oxygen interstitial in low-density a-InGaZnO<sub>4</sub> with a density of 4.75 g cm⁻³, at a site where it rests at charge 0 as a peroxide ion, with O bonded to Ga at 1.90 Å, In at 2.28 Å, and O bonded to Zn at 2.15 Å, In at 2.25 Å, In at 2.26 Å by HISS (remark: a learned potential made the glass; not checked against measurements, and a related check on crystals missed; a single hole may be bound too weakly; one site in one model) -> (0/−1) acceptor level below the conduction band 0.99 eV, (0/−1) acceptor level above the valence band 2.47 eV
adsorbed CH<sub>2</sub>C(CH<sub>2</sub>)N on Al-terminated θ-CuAl<sub>2</sub>(001) by RPBE//rev-vdW-DF2 (remark: the same calculation in rev-vdW-DF2 missed its lab check; the surface itself rearranges) -> formation energy taking CH<sub>4</sub>(g), NH<sub>3</sub>(g) and H<sub>2</sub>(g) as reference states 2.90 eV
CH<sub>2</sub>CHCH adsorbate on Rh(211) by r2SCAN+rVV10//rev-vdW-DF2 (remark: the same calculation in rev-vdW-DF2 missed its lab check; the slab's lower magnetic state isn't used) -> formation energy ΔE<sub>f</sub> with respect to gaseous CH<sub>4</sub> and H<sub>2</sub> 2.20 eV
β-silicon nitride, complex of a substitutional Ti impurity at the Si site and a N vacancy (Ti<sub>Si</sub>–V<sub>N</sub>), charge -3, spin 1, on the N site with 3 Si at a mean 1.74 Å, about Cs symmetry, nucleus: Ti with 3 N at 2.02 to 2.11 Å and 2 Si at 2.48 Å, part of the defect and with the most spin by HSE06 (remark: the ground state is unsure) -> site spin magnetisation (Voronoi-cell integration) 1.297 electrons, PAW-sphere s spin population of the atom 0.012 electrons, PAW-sphere p spin population of the atom 0.039 electrons, d-orbital spin population in the atom's PAW sphere 1.044 electrons
gas-phase reaction Mo(NH2)6 → Mo(NH2)5 + NH2 by ωB97M-V//PBE0-D3(BJ) (remark: not checked against measurements) -> bond strength as the dissociation enthalpy at T = 298 K 137.0 kJ mol⁻¹, ΔG (298 K, 1 bar) 76 kJ mol⁻¹, ΔG (500 K, 1 bar) 34 kJ mol⁻¹, ΔG (700 K, 1 bar) -7 kJ mol⁻¹
aminated (001) surface of monoclinic HfO<sub>2</sub> with bridging NH<sub>2</sub> and OH densities of 3.8 and 3.8 nm⁻², respectively, reaction BuSH → SBu* + H* (by S-H scission; BuSH = butanethiol), 1.06 nm² cell by r2SCAN+rVV10 (remark: not checked against measurements; the slab has a lower form) -> adsorbed-product state energy with respect to the isolated reactants (with annealing of the surface) -0.81 eV
dried a-SiO<sub>2</sub> with strained, exposed Si sites and 1.4 free OH/nm², reaction PH2(tBu) → C4H10P* + H* (by P-H scission, with the H going to the surface's O, opening one of the surface's Si-O bonds; PH2(tBu) = (tert-butyl)phosphine), 1.45 nm² cell by r2SCAN+rVV10 (remark: one patch of a glass that a learned potential made; the slab has a lower form) -> H–O separation at the saddle point for the bond that forms 1.60 Å, P–Si separation at the saddle point for the bond that forms 2.25 Å, d<sub>TS</sub>(P–H) of the bond cleaved in the reaction 1.46 Å, d<sub>TS</sub>(O–Si) of the bond cleaved in the reaction 2.84 Å, lower bound on the magnitude of the imaginary vibrational frequency at the transition state 693 1/cm, ZPE correction to E<sub>TS</sub> (reference: separated reactants) 0.00 eV
H_i close to the Si(001)–Si<sub>3</sub>N<sub>4</sub> boundary, 1.3 Å into the amorphous Si3N4 from interface 2, bonded to 1 N at charge +1, bonded to 1 Si at charge -1 by HSE06 (remark: one site in one model; shallow levels aren't counted) -> charge state stable for all Fermi levels in the Si band gap 1 e
gaseous CF3CO, name: trifluoroacetyl radical by PBE0-D3(BJ)//ωB97X-D3(BJ) (remark: this method's mean absolute error is over its lab check's limit) -> electron affinity (adiabatic) 1.37 eV
oxygen interstitial near the heterointerface of an amorphous Al<sub>2</sub>O<sub>3</sub> film on amorphous InGa<sub>3</sub>Zn<sub>2</sub>O<sub>8</sub>, 2.9 Å into the amorphous Al2O3 from interface 2, bonded to 2 O at charge +2, bonded to 3 Al at charge -2 by HISS (remark: one site in one model; a metastable level in HSE06; the same calculation in HSE06 missed its lab check) -> thermodynamic transition level ε(-1/-2) relative to the valence band maximum of amorphous InGa<sub>3</sub>Zn<sub>2</sub>O<sub>8</sub> 2.68 eV
GaAs (gallium arsenide), substitutional C impurity at the Ga site (C<sub>Ga</sub>), charge -1, no free-carrier scattering, 1e20 defects/cm³ by r2SCAN + T-matrix and Boltzmann transport (remark: this method missed its lab check on dopants that give free carriers; the defect's scattering is probably a little low) -> phonon thermal conductivity at 300 K with mean free paths limited to 20 nm by boundary scattering 5.44 W/mK, phonon thermal conductivity at 300 K with mean free paths limited to 100 nm by boundary scattering 9.84 W/mK, phonon thermal conductivity at 300 K with mean free paths limited to 1000 nm by boundary scattering 15.3 W/mK
fourth transition state in the aqueous cleavage of the Zr-O bond of Zr(OH)2F-OZr(OH)3 (a cluster model of ZrO2) by HF with H3O⁺, 3 further explicit waters, etchant at 1 mol/L, its parts already together, a path on which the metal first binds the new group; at this point: Zr-O breaks by ωB97M-V/SMD//B3LYP-D4 -> Zr-O Wiberg bond order (bond to the leaving group) 0.05, net atomic charge of the zirconium centre from intrinsic atomic orbitals 1.90 e, IAO atomic charge on the departing O atom -0.69 e
gaseous Si(OMe)3(O2CH), name: (formato)trimethoxysilane by ωB97X-D3(BJ) -> shortest central atom–ligand distance d(Si–O) 1.611 Å, maximum Si–O distance (central atom to ligand) 2.943 Å, smallest O–Si–O valence angle 50 °, maximum O-Si-O angle 150 °
initially bare Si(100), with buckled dimers (p(2×2)), then modified (added F: 10.2 per nm²), recoil ejection of F from the surface, kick along the outward normal to the F atom, which has 1 F-Si bond to the surface and is outermost, 1.18 nm² cell at 0 K, one trajectory after a recoil of 6.874 eV by r2SCAN molecular dynamics -> restoring force on the fluorine atom at t = 6.77 fs 4.25 eV/Å, restoring force on the fluorine atom at t = 15.04 fs 3.16 eV/Å, restoring force on the fluorine atom at t = 25.81 fs 1.87 eV/Å, restoring force on the fluorine atom at t = 37.34 fs 1.07 eV/Å, restoring force on the fluorine atom at t = 54.46 fs 0.48 eV/Å
P63mc 4H-SiC with 2.08% In occupancy of the C sublattice (1.0×10²¹ cm⁻³), periodic array of neutral dopants, site beside 4 Si (hexagonal), at the undoped r2SCAN lattice, site symmetry 3m, no spin-orbit coupling by LAK on r2SCAN geometries (remark: not checked against measurements; another form is close in energy, and other methods may prefer it) -> doping-induced shift ΔE of the lowest sublevel of the split CB edge for minority-spin electrons -0.244 eV, spectral weight, lowest split CBM level (minority spin) 22 %, doping-induced shift of the second-lowest level of the split conduction band edge (minority spin) 0.074 eV, spectral weight of the second-lowest minority-spin level derived from the conduction-band edge 70 %
amorphous In-Ga-Zn-O (In:Ga:Zn = 10:1:1), O atom (bonded to 2 In and 1 Ga; 2.97 Å from the defect) at interstitial H (charge -1; as H on metal; nearest metals In at 1.9 Å, In at 2.3 Å, In at 2.9 Å, Ga at 3.1 Å and Ga at 3.4 Å) by LAK on r2SCAN geometries (remark: such values missed their lab check; a learned potential made the glass; usually not the lowest form at this charge) -> oxygen-17 quadrupolar coupling C_Q 5.94 MHz
vacancy-compensated Ba-doped Pca2₁ HfO<sub>2</sub>, Ba on 3.12% of cation sites and vacancies on 1.56% of O sites, (111) film at -2% biaxial strain, one quasi-random Hf31BaO63 cell, uniform polarization reversal with oxygen crossing the cation planes, through Pbcm by LDA (remark: the same calculation in r2SCAN+rVV10 missed its lab check; real films switch at far lower fields) -> intrinsic coercive field from the maximum slope of the switching path, forward 19.2 MV/cm, intrinsic coercive field from the maximum slope of the switching path, backward 23.1 MV/cm
one Ar atom on free-standing monolayer 1H-WS2 with two S vacancies, one in each face and as close as they can be by rev-vdW-DF2 on r2SCAN+rVV10 geometries (remark: r2SCAN+rVV10 missed its lab check on the few such cases measured) -> adsorption energy at the physisorption minimum (negative for binding) -0.141 eV
Ti_Zn near the a-Al<sub>2</sub>O<sub>3</sub>/a-InGaZn<sub>4</sub>O<sub>7</sub> interface, 2.3 Å into the amorphous InGaZn4O7 from interface 1 by r²SCAN (remark: one site in one model; shallow levels aren't counted) -> thermodynamically stable charge state for all Fermi levels in the gap of amorphous InGaZn<sub>4</sub>O<sub>7</sub> 2 e
Rh(111)/w-AlN(0001)/Rh(111) capacitor in short circuit, 8 cation planes thick, fcc Rh strained to fit the film, abrupt single-domain model by r2SCAN+rVV10 (remark: not checked against measurements) -> algebraically smaller principal strain of the electrode made commensurate with the film (compression negative) 0.1 %, maximum in-plane principal strain applied to the electrode to match the film (positive for tension) 0.1 %
P42/mnm SnO<sub>2</sub> with [Hf_Sn] = 1.1×10²¹ cm⁻³ (4.17% of Sn sites), periodic array of neutral dopants, at the undoped r2SCAN lattice, no spin-orbit coupling by LAK on r2SCAN geometries (remark: not checked against measurements) -> mean position above E<sub>v</sub> of the Hf d level in the conduction band 5.24 eV, minimum energy E<sub>min</sub> of the Hf d-derived band in the CB (vs. VBM) 5.05 eV, high-energy edge of the hafnium d level in the conduction band, measured from the top of the valence band 5.54 eV, fractional occupation of the Hf d level in the conduction band 0.0 %, projection of the conduction-band Hf d level onto the Hf atom 40 %
beta-gallium(III) oxide in No. 12, substitutional Ca impurity at the Ga site (Ca<sub>Ga</sub>), in its lowest form at each charge by HSE06 (remark: the supercell may bias an open shell's anisotropy; not checked against measurements) -> formation energy change ΔE<sub>form</sub> of the defect in charge state 0 for a -1.5% hydrostatic change in cell volume 224 meV, formation energy change ΔE<sub>form</sub> of the defect in charge state 0 for a +1.5% hydrostatic change in cell volume -229 meV, strain-induced shift in formation energy under -2% in-plane biaxial strain on (001), charge state q = 0 437 meV, strain-induced shift in formation energy under +2% in-plane biaxial strain on (001), charge state q = 0 -472 meV, strain-induced shift in formation energy for charge state q = 0, uniaxial stress along [100], ε = -1% 51 meV, strain-induced shift in formation energy for charge state q = 0, uniaxial stress along [100], ε = +1% -51 meV
reaction Ru(Me-amd)2(CO)2(g) + 4 Zn(C2H5)2(g) → Ru(s) + 4 Zn(g) + 10 C2H4(g) + 4 HCN(g) + 2 CO(g) + 7 H2(g), Me-amd: N,N'-dimethylacetamidinate by ωB97M(2) with measured sublimation enthalpies (remark: the same calculation in ωB97M-V missed its lab check) -> heat of reaction at 298 K (ΔH) 16.06 eV
gas-phase ion-pair formation e⁻ + SiF2(NMe2) → SiF(NMe2)⁺ + F⁻ + e⁻ by PBE0-D3(BJ)//ωB97X-D3(BJ) (remark: not checked against measurements) -> 0 K thermochemical threshold energy 10.01 eV